DFT results

crystal, system, functional, average relative displacement of anions and cations on polarization reversal [angstrom], effective charge of an anion over its travel [e]
"polar o-phase ZrO₂ (Pca2_1) doped with Sr on 3.12% of cation sites, with 1.56% of the O sites vacant for charge compensation and a further 3.12% vacant uncompensated", "zero stress, single Zr₃₁SrO₆₁ SQS, homogeneous polarization switching via Pbcm, O ions crossing the cation planes", r²SCAN+rVV10, 0.713, -2.01